Calculated properties

crystal & symmetry & system & method & remark & result \\
\hline
diamond cubic Si & Fd-3m & Te on Si's site next to interstitial C, net spin 1 μB at charge +1 and 0 μB at charge 0 & DFT-r2SCAN & such energies were too low in their lab check & vertical luminescence energy for conduction-band electron capture, initial defect charge +1 0.34 eV; vertical excitation energy from the defect level to the CBM, initial charge state 0 0.50 eV; vertical emission energy for radiative hole capture at charge state 0 0.27 eV; vertical optical ionization energy, hole to the valence band, initial charge state +1 0.43 eV \\
monoclinic HfO2 & P21/c & substitutional Ta impurity at the Hf site adjacent to a substitutional Ba impurity at the Hf site, net spin 0 μB at charge -1 and 1 μB at charge -2 & DFT-r2SCAN & the host also self-traps holes; such energies were too low in their lab check & vertical emission energy for radiative hole capture at charge state -2 3.37 eV \\
low quartz (SiO2) & - & substitutional Zr impurity at the Si site adjacent to a substitutional As impurity at the Si site, net spin 1 μB at charge 0 and 0 μB at charge -1 & DFT-HSE06 & one charge is never the lowest (negative U); such energies were too low in their lab check & vertical luminescence energy for conduction-band electron capture, initial defect charge 0 2.02 eV; vertical excitation energy from the defect level to the CBM, initial charge state -1 5.87 eV; vertical emission energy for radiative hole capture at charge state -1 1.95 eV; vertical optical ionization energy, hole to the valence band, initial charge state 0 5.81 eV \\
CdTe & - & substitutional Ge impurity at the Cd site, net spin 0 μB at charge +2 and 1 μB at charge +1 & DFT-HSE06 & such energies were too low in their lab check & vertical luminescence energy for conduction-band electron capture, initial defect charge +2 0.59 eV; vertical excitation energy from the defect level to the CBM, initial charge state +1 1.35 eV; vertical emission energy for radiative hole capture at charge state +1 0.16 eV; vertical optical ionization energy, hole to the valence band, initial charge state +2 0.92 eV \\
4H-SiC & - & substitutional Mg impurity at the Si site adjacent to a substitutional B impurity at the C site, on the hexagonal site of C and the hexagonal site of Si, net spin 0 μB at charge +3 and 1 μB at charge +2, in a metastable form at charge +2 & DFT-r2SCAN & it has rearranged away from the named sites; the same atoms are lower as another defect; one charge is never the lowest (negative U); one charge would lose its carrier to a band; such energies were too low in their lab check & vertical luminescence energy for conduction-band electron capture, initial defect charge +3 1.22 eV; vertical optical ionization energy, hole to the valence band, initial charge state +3 1.38 eV \\
hexagonal La2O3 & P-3m1 & substitutional Ni impurity at the La site, net spin 6 μB at charge +3 and 5 μB at charge +2 & HISS & the same atoms are lower as another defect; the spin is unsure; such values missed their lab check & vertical luminescence energy for conduction-band electron capture, initial defect charge +3 3.65 eV \\
BN & F-43m & vanadium (V, which isn't a vacancy) on B's site, net spin 1 μB at charge +1 and 2 μB at charge 0 & HISS & such values missed their lab check & vertical luminescence energy for conduction-band electron capture, initial defect charge +1 4.00 eV; vertical excitation energy from the defect level to the CBM, initial charge state 0 5.14 eV; vertical emission energy for radiative hole capture at charge state 0 1.51 eV; vertical optical ionization energy, hole to the valence band, initial charge state +1 2.65 eV \\
GaN & - & missing Ga atom adjacent to a substitutional Be impurity at the Ga site, net spin 2 μB at charge -2 and 1 μB at charge -3 & DFT-r2SCAN & the pair isn't bound at some charges; such energies were too low in their lab check & vertical luminescence energy for conduction-band electron capture, initial defect charge -2 0.23 eV; vertical excitation energy from the defect level to the CBM, initial charge state -3 1.04 eV; vertical emission energy for radiative hole capture at charge state -3 1.32 eV; vertical optical ionization energy, hole to the valence band, initial charge state -2 2.14 eV \\
baddeleyite (ZrO2) & - & Zr self-interstitial, net spin 0 μB at charge +2 and 1 μB at charge +1 & DFT-r2SCAN & a lower electronic state was found; such energies were too low in their lab check & vertical luminescence energy for conduction-band electron capture, initial defect charge +2 0.26 eV; vertical excitation energy from the defect level to the CBM, initial charge state +1 1.64 eV \\
AlN & - & missing Al atom adjacent to a substitutional Si impurity at the Al site, net spin 3 μB at charge +1 and 2 μB at charge 0 & DFT-HSE06 & the spin is unsure; such energies were too low in their lab check & vertical luminescence energy for conduction-band electron capture, initial defect charge +1 3.73 eV; vertical excitation energy from the defect level to the CBM, initial charge state 0 4.89 eV; vertical emission energy for radiative hole capture at charge state 0 0.71 eV; vertical optical ionization energy, hole to the valence band, initial charge state +1 1.86 eV \\
monoclinic InGaZnO4 & P2/m & substitutional Si impurity at the Ga site adjacent to a substitutional N impurity at the O site, with its cations ordered, on the O site with 2 Ga + 2 Zn neighbours at a mean 2.03 Å, net spin 1 μB at charge +3 and 0 μB at charge +2 & DD-r2SCAN & the pair isn't bound at some charges; such values missed their lab check & vertical luminescence energy for conduction-band electron capture, initial defect charge +3 0.99 eV; vertical optical ionization energy, hole to the valence band, initial charge state +3 3.10 eV \\
ordered Hf0.5Zr0.5O2 & Pc & H interstitial adjacent to a substitutional Mg impurity at the Hf site, net spin 1 μB at charge +2 and 0 μB at charge +1, in a metastable form at charge +1 & HISS & such values missed their lab check & vertical luminescence energy for conduction-band electron capture, initial defect charge +2 3.88 eV \\
sapphire (Al2O3) & - & substitutional As impurity at the Al site, net spin 0 μB at charge +2 and 1 μB at charge +1 & DD-r2SCAN & one charge is never the lowest (negative U); such values missed their lab check & vertical luminescence energy for conduction-band electron capture, initial defect charge +2 2.59 eV; vertical excitation energy from the defect level to the CBM, initial charge state +1 7.09 eV; vertical emission energy for radiative hole capture at charge state +1 3.06 eV; vertical optical ionization energy, hole to the valence band, initial charge state +2 7.56 eV \\
rutile GeO2 & P42/mnm & Al on Ge's site, net spin 1 μB at charge 0 and 0 μB at charge -1 & DD-r2SCAN & such values missed their lab check & vertical luminescence energy for conduction-band electron capture, initial defect charge 0 2.58 eV; vertical optical ionization energy, hole to the valence band, initial charge state 0 2.42 eV \\
cubic C & Fd-3m & C vacancy adjacent to substitutional B, net spin 1 μB at charge 0 and 2 μB at charge -1 & DFT-HSE06 & such energies were too low in their lab check & vertical luminescence energy for conduction-band electron capture, initial defect charge 0 3.31 eV; vertical excitation energy from the defect level to the CBM, initial charge state -1 3.60 eV; vertical emission energy for radiative hole capture at charge state -1 1.69 eV; vertical optical ionization energy, hole to the valence band, initial charge state 0 1.99 eV \\
MgO & Fm-3m & Fe on Mg's site, net spin 5 μB at charge +1 and 4 μB at charge 0 & DFT-HSE06 & such energies were too low in their lab check & vertical luminescence energy for conduction-band electron capture, initial defect charge +1 2.32 eV; vertical excitation energy from the defect level to the CBM, initial charge state 0 4.77 eV; vertical emission energy for radiative hole capture at charge state 0 1.77 eV; vertical optical ionization energy, hole to the valence band, initial charge state +1 4.22 eV \\
rutile SnO2 & - & substitutional Ca impurity at the Sn site, net spin 2 μB at charge 0 and 1 μB at charge -1 & HISS & such values missed their lab check & vertical luminescence energy for conduction-band electron capture, initial defect charge 0 1.05 eV; vertical excitation energy from the defect level to the CBM, initial charge state -1 3.85 eV; vertical emission energy for radiative hole capture at charge state -1 0.20 eV; vertical optical ionization energy, hole to the valence band, initial charge state 0 3.00 eV \\
GaP & - & substitutional Cl impurity at the P site, net spin 0 μB at charge +2 and 1 μB at charge +1 & DD-r2SCAN & one charge is never the lowest (negative U); such values missed their lab check & vertical luminescence energy for conduction-band electron capture, initial defect charge +2 0.64 eV; vertical excitation energy from the defect level to the CBM, initial charge state +1 0.75 eV; vertical emission energy for radiative hole capture at charge state +1 1.60 eV; vertical optical ionization energy, hole to the valence band, initial charge state +2 1.72 eV \\
bixbyite In2O3 & Ia-3 & interstitial H next to interstitial O, net spin 1 μB at charge +2 and 0 μB at charge +1, in a metastable form at charge +1 & DFT-r2SCAN & the pair isn't bound at some charges; such energies were too low in their lab check & vertical luminescence energy for conduction-band electron capture, initial defect charge +2 0.59 eV \\
β-Ga2O3 & C2/m & O self-interstitial, net spin 0 μB at charge 0 and 1 μB at charge -1, in a metastable form at charge 0 & HISS & a lower electronic state was found; one charge is never the lowest (negative U); the host also self-traps holes; such values missed their lab check & vertical emission energy for radiative hole capture at charge state -1 0.97 eV \\
zincblende Si0.5Ge0.5 & - & substitutional Ag impurity at the Si site, an ordered alloy, net spin 2 μB at charge +1 and 1 μB at charge 0 & DFT-r2SCAN & the spin is unsure; such energies were too low in their lab check & vertical luminescence energy for conduction-band electron capture, initial defect charge +1 0.68 eV; vertical optical ionization energy, hole to the valence band, initial charge state +1 0.09 eV \\